First-principles data

Compound, System, Method, Remark, Bader charge on Ru in the ground state [e], "Q_Bader of Ru (final state, incl. core-hole charge) [e]"
(2×2)-O_hcp/Ru(0001) at θ_O = 0.25, "surface Ru atom (bonded to 9 Ru, and to C of the adsorbate; 1.1 Å below the adsorbate-free surface's top heavy atom) beside reacted Cr(CO)6 (split into C5CrO5 (on Ru) and CO (on Ru)), coverage = 0.99/nm2", r2SCAN on r2SCAN+rVV10 geometries, other products may be lower, 0.10, -0.21